DFT results

Q: What does r2SCAN shifted to the HSE06 gap give for Cs1 F3 Sr1 [R-3c]?
A: The n(0) is 1.47, the electronic dielectric constant is 2.17, the refractive index at 589 nm is 1.48, the birefringence in the long-wavelength limit is 0.002, the optical birefringence at 589 nm is 0.002 and the Abbe number is 88.

Task: estimate the DFT-r2SCAN result for Cu1 Ge2 V1 [P4/nmm].
Answer: Cu quadrupolar coupling constant CQ (absolute value) 11.6 MHz and highest-frequency Cu NQR line 5.81 MHz